DFT results

compound & symmetry & system & theory & remark & result \\
\hline
Zn5In2Te4Se4 & C2 & - & DFT (r2SCAN) & - & harmonic average of the effective mass of holes over crystal directions 0.335 m0; energy relative to the composition-weighted average of Zn5In2Se8 and Zn5In2Te8 in their I-4m2 forms 19.04 meV/atom \\
LiCo2O4 & Fd-3m & neutral Co-on-Li antisite, 28-atom cell & DFT (r2SCAN) & doubtful & average DOS within approximately ±0.4 eV of the Fermi level 0.703 states/eV per atom; DOS spin polarization near EF 42.77 %; total magnetic moment per cell 0.509 Bohr magnetons \\
IrCuZnGa & I-4m2 & - & r²SCAN+SOC & - & atomic volume 13 Å³ per atom \\
Ca2GeS4 & Ama2 & - & MVS & - & computed largest eigenvalue gap in the neighborhood of the Fermi level 3.344 eV; computed highest occupied to lowest unoccupied eigenvalue gap 3.344 eV \\
Ca2Zn2SiGe & P-6m2 & neutral vacant Ge site, 24-atom supercell & hybrid DFT (HSE06) & - & average DOS within approximately ±0.4 eV of the Fermi level 0.277 states/eV per atom \\
SrPd3Si & C2/m & substitutional Pt impurity at the Pd site (12-fold site), substituted fraction x = 1/18 & DFT (r2SCAN) & - & energy of substitution -0.4 eV \\
Sb2Se2Te & R-3m & substitutional S impurity at the Se site, substituted fraction x = 1/14 & DFT (r2SCAN) & doubtful: it includes the strain energy of another functional's geometry & energy of substitution 0.1 eV \\
thortveitite-type In2Si2O7 & - & substitutional Ru impurity at the In site, substituted fraction x = 1/6 & DFT-PBEsol & - & total magnetic moment per cell 1 Bohr magnetons; largest local spin magnetic moment μ_spin 0.667 Bohr magnetons \\
EuVO4 & - & (001) film, about 11 Å thick, with S for the outermost O & HSEsol & doubtful: the run may have ended in a false, metastable or unconverged electronic or spin state & computed Eg 0.0 eV \\
B-type Sc2O3 & - & substitutional Na impurity at the Sc site (site 3 of 3), substituted fraction x = 1/12 & LAK & - & total magnetic moment per cell 2 Bohr magnetons; largest local spin magnetic moment μ_spin 0.609 Bohr magnetons \\
YRhZn4 & F-43m & - & PET-OMat-S (machine-learned potential) & - & formation enthalpy -0.5 eV/atom \\
Cd4MnS4Se(100) & I-4 & thickness t = 4.6 Å & DFT (r2SCAN) & - & largest local spin magnetic moment μ_spin 4.270 Bohr magnetons \\
Sc2Ni6Si & - & (100)-oriented film, ~8 Å thick, indexed on the ordered crystal's axes & DFT-PBEsol & - & E_vac − EF 4.1 eV \\
CaLa2Zn3 & P4/mmm & neutral vacant Ca site, 24-atom host supercell, chemical potentials taken from the elemental phases & PET-OMat-S (machine-learned potential) & - & E_f 1.9 eV \\
Pd2Au3Sn2 & C2/m & (100) surface, 9.2 Å film & DFT-PBEsol & - & surface formation energy 1.0 J m-2 \\
RhAu8 & I4/mmm & (001) surface, 4.1 Å film & DFT (r2SCAN) & doubtful & average DOS within approximately ±0.2 eV of the Fermi level 0.628 states/eV per atom \\